We ran revPBE on orthorhombic perovskite LaInO<sub>3</sub> and found that its E<sub>form</sub> is -2.33 eV per atom.